r2SCAN+rVV10 predicts that initially unpassivated AlN(10-10) with hydrogen adsorbed to an areal density of 8.6 atoms/nm² (cell area 0.93 nm²) has a pre-modification mean Bader charge of surface N that becomes bonded to 1 added H of -2.42 e, a q_N from Bader analysis, averaged over surface N with 1 bonded added H, after modification of -2.07 e, an initial mean bond distance to back-bonded Al neighbours, intact bonds, for surface N that takes up 1 added H of 1.804 Å and a mean N–Al back-bond length after modification, intact back bonds of surface N bonded to 1 added H of 1.892 Å. r2SCAN predicts that substitutional Sc on the In sublattice at an anti-phase boundary on (110) in InP (indium phosphide) (F-43m) (translated along the interface relative to the ideal geometry, total charge 0) (remark: not checked against measurements) has an E_seg at the site nearest the fault plane, negative for binding of 0.763 eV and an E_seg at the most stable site near the fault, negative for binding of -0.061 eV. HSE06 on r2SCAN geometries predicts that an O atom (bonded to 2 In and 1 Zn; 2.91 Å from the defect) at interstitial H (charge -1; as a hydroxyl; nearest metals Zn at 2.3 Å, Zn at 2.4 Å, In at 2.7 Å, In at 2.7 Å and In at 3.1 Å) in amorphous multicomponent oxide with In, Ga and Zn cations in a mole ratio of 5:1:6 (remark: such values missed their lab check; a learned potential made the glass; metals trap two of the electrons, and in HSE06 such forms are almost never as stable as charge +1; includes a lasting rearrangement of the glass) has a C_Q(¹⁷O) of -5.42 MHz. HSE06 predicts that H interstitial in low-density amorphous InGaZnO4 (4.75 g/cm³) (mean of the values at the individual sites) (remark: a learned potential made the glass; probably too shallow; only 16 of 32 sites gave a value; leaves out levels buried in the valence band, so may be too shallow) has a position of the filled H Kohn–Sham state relative to the CBM at charge -1 of -2.14 eV. r2SCAN ΔSCF on r2SCAN+rVV10 geometries gives a C atom (in a molecule with no bond to the surface; bonded to 3 H and C; one of 2 alike) of intact adsorbed Hf(MeCp)2Me(OMe) on am-SiO2 with a surface concentration of 4.1 Si-CH3 moieties per nm² (θ = 0.69 nm⁻²) (remark: not checked against measurements; one small patch, and a learned potential made the glass) a core-level C 1s binding-energy shift (relative to C bonded to 3 H and C in gaseous Hf(MeCp)2Me(OMe)) of -0.92 eV, an initial-state part of the C 1s shift (relative to C bonded to 3 H and C in gaseous Hf(MeCp)2Me(OMe)) of -0.41 eV and a final-state (screening) part of the C 1s shift (relative to C bonded to 3 H and C in gaseous Hf(MeCp)2Me(OMe)) of -0.51 eV. PBE0-D3(BJ)//ωB97X-D3(BJ) predicts that the silyl-transfer reaction Ti(CH3)Cl3 + SiH4 → Ti(SiH3)Cl3 + CH4 in the gas phase (remark: not checked against measurements) has an enthalpy of reaction at 298 K of -5.8 kJ mol⁻¹. r2SCAN gives an In atom (neighbours O at 2.11, 2.19, 2.24, 2.26 and 2.27 Å; H at 1.86 Å; nearest metal In at 3.26 Å; 1.86 Å from the defect) at interstitial H (charge -1; as H on metal; nearest metals In at 1.9 Å, In at 2.0 Å, Zn at 3.1 Å, Zn at 3.3 Å and Zn at 3.5 Å) in amorphous multicomponent oxide with In, Ga and Zn cations in a mole ratio of 2:1:2 (remark: not checked against measurements; a learned potential made the glass; usually not the lowest form at this charge; includes a lasting rearrangement of the glass; without the cell's charged background, about 0.2 eV higher per unit of positive charge; with the core hole its sign may differ) an initial-state In 1s binding energy relative to the average for indium in the defect-free film of 0.11 eV and a change in the atom's initial-state In 1s binding energy on introducing the defect of -0.13 eV. r2SCAN-D4//ωB97X-D3(BJ) predicts that dissociative electron attachment to gas-phase WOCl4(C2H4) yielding O⁻ and WCl4(C2H4) (remark: not checked against measurements; a ground state's spin is unsure) has a thermodynamic threshold energy at 0 K of 4.41 eV. harmonic transition-state theory on r2SCAN+rVV10//rev-vdW-DF2 predicts that Al(CH3)3* → Al(CH3)2* + CH3* on Rh(111) precovered with 6.0 Cl atoms/nm² (A = 1.01 nm²) (remark: the same calculation in rev-vdW-DF2 missed its lab check on clean surfaces' barriers; the layer rearranges into a higher form than its reference, and a lower one may exist; the slab's lower magnetic state isn't used; may be too fast, as any rise to the separated fragments isn't counted) has a log10 k_fwd (s⁻¹) at 200 °C of 11.8, a log10 k_fwd (s⁻¹) at 300 °C of 12.0, a log10 k_fwd (s⁻¹) at 400 °C of 12.0 and a log10 of the reactive sticking probability at 300 °C, assuming no blocking by the layer of 0.0. PBE0-D3(BJ) gives the gas-phase reaction Ca(dmap)2 + H2O → Ca(OH)(dmap) + Hdmap (dmap: 1-dimethylamino-2-propoxo) an absolute value of the TS imaginary frequency of 480 cm-1, an O···H separation in the TS structure for the bond undergoing scission of 1.162 Å, a Ca···O separation in the TS structure for the bond undergoing scission of 2.340 Å, an O···H separation in the TS structure for the nascent bond of 1.265 Å and a Ca···O separation in the TS structure for the nascent bond of 2.284 Å. ωB97X-D3(BJ) predicts that the Ru(CH2CHCHCH2)(CO)2···SiH2Cl2 precursor complex on the gas-phase oxidative-addition pathway to RuH(CH2CHCHCH2)(SiHCl2)(CO)2 (multiplicity = 1) has a silicon–hydrogen distance for the bond that the reaction cleaves of 1.47 Å, a Mayer bond order for the silicon–hydrogen bond that undergoes cleavage in the reaction of 0.95, a Ru-Si bond distance (bond that forms during the reaction) of 3.30 Å, a Mayer bond order for the ruthenium–silicon bond established in the course of the reaction of 0.07, a Ru-H bond distance (bond that forms during the reaction) of 3.41 Å and a Mayer bond order for the ruthenium–hydrogen bond established in the course of the reaction of 0.00. r2SCAN on HSE06 geometries gives Al on Si's site next to interstitial O in 4H-SiC (P63mc) (4H polytype, charge 0, spin 1/2, on the quasi-cubic site of Si, about Cs symmetry, nucleus: C with 3 Si at 1.86 to 1.88 Å and 1 Al at 1.97 Å, 3.07 Å from the atom with the most spin) an integrated spin magnetization in the atom's Voronoi volume of 0.054 electrons. rev-vdW-DF2 gives H2(ads) on N(CH3)2-precovered Mo(110) with a N(CH3)2 areal density of 2.7 × 10^14 cm⁻² (A = 1.12 nm²) (remark: this method missed its lab check on clean surfaces; an adsorbed state may be short-lived) an adsorption energy ΔE_ads (exothermic negative) of -0.40 eV. r2SCAN+rVV10 gives monoclinic (P21/c) HfO2 with La on 6.25% of the cation sites and compensating vacancies on 1.56% of the O sites (clamped to the polar phase's (001) plane at -1% biaxial strain, in its own lowest orientation, one quasi-random Hf30La2O63 cell) (remark: not checked against measurements) a shortest pseudocubic lattice parameter of 4.993 Å, an intermediate pseudo-cubic cell parameter of 5.211 Å and a largest pseudocubic lattice parameter of 5.300 Å. r2SCAN predicts that a complex of interstitial H and interstitial N in diamond cubic silicon (Fd-3m) (charge 0, C1 symmetry, atom: the defect's H, with 1 N as neighbours) (remark: the structure may be metastable in r2SCAN) has a largest principal self-force constant with all other atoms frozen of 39.7 eV/Å², an on-site IFC (intermediate axis, other atoms fixed) of 5.52 eV/Å², an on-site IFC (softest axis, other atoms fixed) of 0.29 eV/Å² and an E_ZP(H) − E_ZP(D) in the harmonic approximation of 84 meV. ωB97M-V//ωB97X-D3(BJ) predicts that gaseous BMe(AsH3) (name: (arsine)(methyl)boron) (remark: a ground state's spin is unsure) has an E(triplet) − E(singlet) of 0.50 eV. ωB97M-V//ωB97X-D3(BJ) predicts that the gas-phase dissociative ionization e⁻ + SiMe2(NiPr2) → SiMe(NiPr2)⁺ + CH3 + 2 e⁻ (remark: not checked against measurements) has a thermodynamic threshold energy at 0 K of 9.22 eV. PBEsol gives interstitial O at the Σ7 (321)[-111] symmetric tilt grain boundary in CsCl-type RuAl (1.00 nm² per solute atom) (remark: not checked against measurements) a Rice-Wang change in cleavage work per impurity atom (negative when embrittling), impurity left in place on cleavage of -1.21 eV. r2SCAN predicts that B substituting for Si at the Σ9 (221)[1-10] symmetric tilt grain boundary in fluorite CoSi2 (solute on the Si site 1.9 Å away from the interface plane, boundary area of 1.27 nm² per solute atom) (remark: not checked against measurements) has an impurity segregation energy with respect to a substitutional lattice site in bulk CoSi2 (negative if bound) of -0.47 eV. harmonic transition-state theory on RPBE//rev-vdW-DF2 predicts that the reaction COOH* → CO* + OH* on Si-terminated tetragonal WSi2(112) has a log10 k_fwd (s⁻¹) at 200 °C of 7.7, a log10 k_fwd (s⁻¹) at 300 °C of 8.9, a log10 k_fwd (s⁻¹) at 400 °C of 9.7 and a base-10 logarithm of the per-site reverse rate constant in s⁻¹ at 300 °C and unit coverages of -0.8. transition-state theory on ωB97M(2)//PBE0-D3(BJ) gives the gas-phase reaction Te(NEtMe)2 + NH3 → Te(NH2)(NEtMe) + HNEtMe (remark: not checked against measurements; the barrier from the reactants' complex may be much higher) a decadic logarithm of the rate per molecule (s⁻¹) at T = 200 °C with 100 Pa of the co-reactant of -6.6, a decadic logarithm of the rate per molecule (s⁻¹) at T = 300 °C with 100 Pa of the co-reactant of -5.0 and a decadic logarithm of the rate per molecule (s⁻¹) at T = 400 °C with 100 Pa of the co-reactant of -3.9. harmonic transition-state theory on RPBE//rev-vdW-DF2 gives the elementary step H2* + I* → HI* + H* on Al3Ti(110) with Al termination a log10 of the forward reaction rate per site in s⁻¹ at unit coverages and 200 °C of -5.5, a log10 of the forward reaction rate per site in s⁻¹ at unit coverages and 300 °C of -2.8, a log10 of the forward reaction rate per site in s⁻¹ at unit coverages and 400 °C of -0.9 and a base-10 logarithm of the per-site reverse rate constant in s⁻¹ at 300 °C and unit coverages of 11.1. HSE06 predicts that Cl_ad on free-standing ML 2H-MoSe2 has a largest stable q (signed) of 1 e and a lowest accessible stable charge state q of -1 e. rev-vdW-DF2 predicts that Al(CH3)2 adsorbed on the mixed aluminum/nickel-terminated (110) face of NiAl already covered with 8.5 CO species per square nanometer (A = 0.94 nm²) (remark: this method missed its lab check on clean surfaces) has a ΔE_f (vs. Al(s), CH4(g), H2(g)) of 0.50 eV. harmonic transition-state theory on RPBE//rev-vdW-DF2 predicts that the reaction HF* + O* → OH* + F* on Cu(111) (remark: a lower minimum lies just before the saddle) has a log10 of the forward reaction rate per site in s⁻¹ at unit coverages and 200 °C of 11.7, a log10 of the forward reaction rate per site in s⁻¹ at unit coverages and 300 °C of 11.6 and a log10 of the forward reaction rate per site in s⁻¹ at unit coverages and 400 °C of 11.5. ωB97M-V/SMD//B3LYP-D4 gives the third transition state in the aqueous cleavage of the Si-O bond of SiF3-OSi(OSiH3)3 (a cluster model of SiO2) by acid hydrolysis with H3O⁺ (3 further explicit waters, etchant at 1 mol/L, associative path; at this point: H transfer) a WBI of the Si–O bond to the leaving group of 0.44, a q_IAO(central Si) of 2.04 e and a partial charge on the leaving oxygen from intrinsic atomic orbital analysis of -0.88 e. r2SCAN+rVV10 gives tetragonal (P42/nmc) Hf0.5Zr0.5O2 with La on 3.12% of the cation sites and F on 1.56% of the anion sites (stress-free, one quasi-random Zr16Hf15LaO63F cell) (remark: not checked against measurements) a shortest pseudocubic lattice parameter of 5.087 Å, an intermediate pseudo-cubic cell parameter of 5.092 Å and a largest pseudocubic lattice parameter of 5.209 Å. ωB97M-V//PBE0-D3(BJ) predicts that the gas-phase reaction Rh(iPr-amd)(cod) + H2 → RhH(cod) + HiPr-amd (cod: 1,5-cyclooctadiene, iPr-amd: N,N'-diisopropylacetamidinato) (remark: not checked against measurements; the saddle lies below the separated products; oxidative addition wasn't searched) has an apparent enthalpy barrier of the single step at 298 K, relative to infinitely separated reactants of 74.1 kJ mol⁻¹, a G_TS − ΣG(separated reactants) at 298 K and 1 bar, one step of 112 kJ mol⁻¹, a G_TS − ΣG(separated reactants) at 500 K and 1 bar, one step of 138 kJ mol⁻¹ and a G_TS − ΣG(separated reactants) at 700 K and 1 bar, one step of 165 kJ mol⁻¹. RPBE + a wind-force scattering model gives the jump of one solute Pt atom into a neighboring Au vacancy in Au (Fm-3m) (2.92 Å jump with fractional vector 0, 0.5, 0.5) (remark: the same calculation in r2SCAN missed its lab check) an electromigration wind-force coefficient K, Z*_wind × ρ, with j parallel to the jump vector (negative = force in the direction of electron flow) of -149 μΩ·cm. r2SCAN+rVV10 gives the reaction Cl* + H* → HCl(g) (recombinative desorption) at the two atoms of one dimer (Si-Cl and Si-H) on otherwise H-covered Si(001)-2×1, with one Sn atom in the nearest like top site that isn't bonded to the site (2.36 nm² cell) (remark: this method missed its lab check on barriers; no saddle was found) a barrier height of 3.07 eV. r2SCAN+rVV10 predicts that one H2O molecule in amorphous SiOCN with 11% H (modelled as Si40O40N18C10H14) (at one cell's bottleneck, centred 3.09 Å from the nearest atom of the undisturbed glass, closest contact H to O 2.18 Å, at the transition state) (remark: the glass is a bond-switching model; for the intact gas, which may also react with the glass; the top is approximate, as no saddle converged) has a guest harm. vib. freq. (7th highest, glass fixed) of 100 cm-1. RPBE gives Ca2MgPd2 (Immm) (remark: not checked against measurements) a dimensionless electron–phonon coupling λ_el-ph of 0.149, an electron–phonon transport coupling parameter λ_tr for current along a of 0.138, a b-axis transport EPC constant of 0.144, a transport electron-phonon coupling constant λ_tr along c of 0.138 and an ω_ln (log-averaged phonon frequency) of 13.4 meV.